Computed values

compound & system & method & remark & result \\
\hline
amorphous In-Zn mixed oxide with a molar In-to-Zn ratio of 1:3 & In atom (bonded to 5 O at 2.09 to 2.22 Å), defect-free, melt-quenched sample 7 & LAK on r²SCAN geometries & such values missed their lab check, which had only other elements; a learned potential made the glass & C_Q(¹¹⁵In) 148 MHz \\
amorphous oxide with a metal composition of In:Ga:Zn = 2:1:3 & In atom (bonded to 5 O at 2.14 to 2.26 Å), defect-free, melt-quenched sample 4 & LAK on r²SCAN geometries & such values missed their lab check, which had only other elements; a learned potential made the glass & C_Q(¹¹⁵In) -250 MHz \\
amorphous oxide with a metal composition of In:Ga:Zn = 2:3:1 & In atom (with a share of the trapped electrons; neighbours O at 2.12, 2.19, 2.21 and 2.49 Å; nearest metal In at 2.70 Å; 3.76 Å from the defect) at interstitial H (charge -1; as a hydroxyl; nearest metals Ga at 2.4 Å, Ga at 2.5 Å, In at 2.6 Å, Ga at 2.8 Å and In at 3.2 Å) & HSE06 on r²SCAN geometries & such values missed their lab check, which had only other elements; a learned potential made the glass; the structure isn't a minimum in HSE06; metals trap two of the electrons, and in HSE06 such forms are almost never as stable as charge +1 & C_Q(¹¹⁵In) -323 MHz; quadrupole asymmetry parameter η 0.25 \\
amorphous In-Zn mixed oxide with a molar In-to-Zn ratio of 1:2 & In atom (bonded to 6 O; 3.48 Å from the defect) at an O vacancy holding one H (charge +1; as H on metal; the missing O was bonded to 4 Zn; nearest metals Zn at 1.9 Å, Zn at 1.9 Å, Zn at 2.4 Å, Zn at 3.1 Å and Zn at 3.2 Å) & HSE06 on r²SCAN geometries & such values missed their lab check, which had only other elements; a learned potential made the glass; the sign means little, as η is near 1 & C_Q(¹¹⁵In) -199 MHz \\
amorphous oxide with a metal composition of In:Ga:Zn = 2:1:1 & In atom (bonded to 5 O at 2.00 to 2.36 Å), defect-free, melt-quenched sample 8 & r²SCAN with semicore states & such values missed their lab check, which had only other elements; a learned potential made the glass & C_Q(¹¹⁵In) -227 MHz \\
amorphous In-Ga mixed oxide with a molar In-to-Ga ratio of 1:2 & In atom (bonded to 6 O; 3.70 Å from the defect) at interstitial H (charge -1; as a hydroxyl; nearest metals Ga at 2.5 Å, Ga at 2.6 Å, In at 2.7 Å, In at 3.2 Å and Ga at 3.2 Å) & HSE06 on r²SCAN geometries & such values missed their lab check, which had only other elements; a learned potential made the glass; metals trap two of the electrons, and in HSE06 such forms are almost never as stable as charge +1 & C_Q(¹¹⁵In) -139 MHz \\
amorphous oxide with a metal composition of In:Ga:Zn = 3:1:1 & In atom (bonded to 5 O; to 6 O without the defect; 2.61 Å from the defect) at an O vacancy with one H 2.2 Å away (charge -1; as H on metal; the missing O was bonded to 4 In; the metals nearest to the vacant site are In at 1.8 Å, In at 2.0 Å, In at 2.4 Å, In at 2.6 Å and In at 3.7 Å) & HSE06 on r²SCAN geometries & such values missed their lab check, which had only other elements; a learned potential made the glass; it may ionize in a larger cell; metals trap two of the electrons, and in HSE06 such forms are almost never as stable as charge +1 & C_Q(¹¹⁵In) -219 MHz \\
amorphous oxide with a metal composition of In:Ga:Zn = 4:1:1 & In atom (bonded to 6 O; 3.34 Å from the defect) at interstitial H (charge +1; as a hydroxyl; nearest metals Ga at 2.6 Å, In at 2.6 Å, In at 2.8 Å, In at 3.0 Å and In at 3.3 Å) & LAK on r²SCAN geometries & such values missed their lab check, which had only other elements; a learned potential made the glass; the structure isn't a minimum in HSE06; includes a lasting rearrangement of the glass & C_Q(¹¹⁵In) 101 MHz \\
amorphous In-Ga-Zn oxide (In:Ga:Zn = 10:1:1) & In atom (bonded to 5 O at 2.02 to 2.36 Å), defect-free, quenched sample 7 & LAK on r²SCAN geometries & such values missed their lab check, which had only other elements; a learned potential made the glass & C_Q(¹¹⁵In) 307 MHz \\
amorphous In-Ga mixed oxide with a molar In-to-Ga ratio of 1:1 & In atom (bonded to 5 O; 2.58 Å from the defect) at interstitial H (charge -1; as a hydroxyl; nearest metals Ga at 2.3 Å, Ga at 2.6 Å, In at 2.6 Å, Ga at 2.7 Å and In at 2.7 Å) & r2SCAN & such values missed their lab check, which had only other elements; a learned potential made the glass; metals trap two of the electrons, and in HSE06 such forms are almost never as stable as charge +1; includes a lasting rearrangement of the glass & C_Q(¹¹⁵In) -182 MHz; quadrupole asymmetry parameter η 0.61 \\
amorphous In2O3 & In atom (bonded to 6 O; 3.02 Å from the defect) at interstitial H (charge -1; as H on metal; nearest metals In at 1.9 Å, In at 2.0 Å, In at 2.8 Å, In at 3.0 Å and In at 3.3 Å) & r2SCAN & such values missed their lab check, which had only other elements; a learned potential made the glass; usually not the lowest form at this charge & C_Q(¹¹⁵In) -265 MHz; quadrupole asymmetry parameter η 0.65 \\
amorphous In-Zn mixed oxide with a molar In-to-Zn ratio of 5:1 & In atom (bonded to 6 O; 3.18 Å from the defect) at an O vacancy (charge +2; the missing O was bonded to 3 In; nearest metals In at 2.3 Å, In at 2.5 Å, In at 2.8 Å, In at 3.2 Å and In at 3.2 Å) & r2SCAN & such values missed their lab check, which had only other elements; a learned potential made the glass & C_Q(¹¹⁵In) -165 MHz; quadrupole asymmetry parameter η 0.89 \\
a-InGaZnO$_4$ model prepared by cooling at 3 K/ps & In atom (bonded to 6 O; 3.71 Å from the defect) at an O vacancy holding one H (charge -1; as H on metal; the missing O was bonded to 2 Ga and 2 Zn; nearest metals Ga at 1.6 Å, Zn at 1.7 Å, Zn at 2.0 Å, Ga at 2.5 Å and Zn at 3.4 Å) & r2SCAN & such values missed their lab check, which had only other elements; a learned potential made the glass; it may ionize in a larger cell; metals trap two of the electrons, and in HSE06 such forms are almost never as stable as charge +1 & C_Q(¹¹⁵In) 244 MHz; quadrupole asymmetry parameter η 0.15 \\
amorphous In-Zn mixed oxide with a molar In-to-Zn ratio of 2:1 & In atom (bonded to 4 O; 3.56 Å from the defect) at an O vacancy holding one H (charge +1; as H on metal; the missing O was bonded to 4 In; nearest metals In at 1.9 Å, In at 2.4 Å, In at 2.4 Å, In at 2.8 Å and Zn at 3.5 Å) & r2SCAN & such values missed their lab check, which had only other elements; a learned potential made the glass & C_Q(¹¹⁵In) 368 MHz; quadrupole asymmetry parameter η 0.15 \\
amorphous In-Ga oxide (In:Ga = 2:1) & In atom (bonded to 5 O at 2.03 to 2.28 Å), defect-free, quenched sample 4 & LAK on r²SCAN geometries & such values missed their lab check, which had only other elements; a learned potential made the glass & C_Q(¹¹⁵In) -202 MHz \\
amorphous oxide with a metal composition of In:Ga:Zn = 3:1:2 & In atom (neighbours O at 2.04, 2.08, 2.18, 2.22 and 2.28 Å; nearest metal Zn at 3.14 Å; 2.27 Å from the defect) at an O vacancy (charge +2; the missing O was bonded to 4 In; nearest metals In at 2.3 Å, In at 2.4 Å, In at 2.5 Å, In at 2.6 Å and Ga at 3.5 Å) & HSE06 on r²SCAN geometries & such values missed their lab check, which had only other elements; a learned potential made the glass & C_Q(¹¹⁵In) 332 MHz; quadrupole asymmetry parameter η 0.68 \\
amorphous oxide with a metal composition of In:Ga:Zn = 1:1:2 & In atom (bonded to 5 O; 2.70 Å from the defect) at interstitial H (charge +1; as a hydroxyl; nearest metals Zn at 2.5 Å, Zn at 2.5 Å, In at 2.7 Å, In at 2.7 Å and In at 2.7 Å) & r2SCAN & such values missed their lab check, which had only other elements; a learned potential made the glass; includes a lasting rearrangement of the glass & C_Q(¹¹⁵In) -259 MHz; quadrupole asymmetry parameter η 0.71 \\
amorphous In-Zn mixed oxide with a molar In-to-Zn ratio of 1:1 & In atom (bonded to 6 O; 2.72 Å from the defect) at interstitial H (charge -1; as a hydroxyl; nearest metals In at 2.6 Å, In at 2.7 Å, In at 3.2 Å, In at 3.2 Å and In at 3.4 Å) & r2SCAN & such values missed their lab check, which had only other elements; a learned potential made the glass; it may ionize in a larger cell; metals trap two of the electrons, and in HSE06 such forms are almost never as stable as charge +1 & C_Q(¹¹⁵In) -176 MHz; quadrupole asymmetry parameter η 0.84 \\
amorphous In-Ga mixed oxide with a molar In-to-Ga ratio of 3:1 & In atom (bonded to 6 O; 3.57 Å from the defect) at interstitial H (charge -1; as H on metal; nearest metals Ga at 1.6 Å, In at 2.3 Å, In at 3.0 Å, Ga at 3.4 Å and In at 3.5 Å) & LAK on r²SCAN geometries & such values missed their lab check, which had only other elements; a learned potential made the glass; usually not the lowest form at this charge; includes a lasting rearrangement of the glass & C_Q(¹¹⁵In) 187 MHz \\
amorphous oxide with a metal composition of In:Ga:Zn = 3:2:1 & In atom (bonded to 6 O at 2.08 to 2.47 Å), defect-free, melt-quenched sample 7 & r²SCAN with semicore states & such values missed their lab check, which had only other elements; a learned potential made the glass & C_Q(¹¹⁵In) 250 MHz \\
amorphous In-Ga mixed oxide with a molar In-to-Ga ratio of 1:5 & In atom (bonded to 5 O; 3.72 Å from the defect) at an O vacancy holding one H (charge +1; as H on metal; the missing O was bonded to 3 Ga; nearest metals Ga at 2.0 Å, Ga at 2.1 Å, Ga at 2.2 Å, In at 3.5 Å and In at 3.7 Å) & r2SCAN & such values missed their lab check, which had only other elements; a learned potential made the glass & C_Q(¹¹⁵In) -292 MHz; quadrupole asymmetry parameter η 0.81 \\
amorphous oxide with a metal composition of In:Ga:Zn = 5:1:6 & In atom (bonded to 5 O; 3.78 Å from the defect) at an O vacancy holding one H (charge -1; as H on metal; the missing O was bonded to 4 Zn; nearest metals Zn at 1.8 Å, Zn at 1.9 Å, Zn at 2.1 Å, Zn at 2.1 Å and Ga at 3.5 Å) & r2SCAN & such values missed their lab check, which had only other elements; a learned potential made the glass; it may ionize in a larger cell; metals trap two of the electrons, and in HSE06 such forms are almost never as stable as charge +1 & C_Q(¹¹⁵In) -239 MHz; quadrupole asymmetry parameter η 0.56 \\
amorphous oxide with a metal composition of In:Ga:Zn = 5:1:3 & In atom (bonded to 5 O; to 6 O without the defect; 2.52 Å from the defect) at an O vacancy (charge +2; the missing O was bonded to 2 In and 2 Zn; nearest metals In at 2.1 Å, Zn at 2.4 Å, In at 2.5 Å, Zn at 2.7 Å and Zn at 2.9 Å) & r2SCAN & such values missed their lab check, which had only other elements; a learned potential made the glass; includes a lasting rearrangement of the glass & C_Q(¹¹⁵In) 206 MHz; quadrupole asymmetry parameter η 0.54 \\
amorphous oxide with a metal composition of In:Ga:Zn = 1:3:6 & In atom (bonded to 5 O; 3.14 Å from the defect) at an O vacancy holding two H (charge +2; as one H on metal and a hydroxyl; the missing O was bonded to 3 In and 1 Zn; nearest metals In at 2.2 Å, In at 2.4 Å, Zn at 2.5 Å, In at 3.1 Å and In at 3.2 Å) & HSE06 on r²SCAN geometries & such values missed their lab check, which had only other elements; a learned potential made the glass & C_Q(¹¹⁵In) -198 MHz \\